Computed values

The point defect K$_{Al}$ in NbAl$_{3}$ (#139) (most favorable crystallographically distinct site, rich conditions limited only by the pure elements or spontaneous vacancies, no other intermetallics or compounds included) was studied in r²SCAN (remark: not checked against measurements), where its solution energy (Nb-rich, K from bulk K) equals 5.02 eV and its solution energy (Al-rich, K from bulk K) equals 5.66 eV.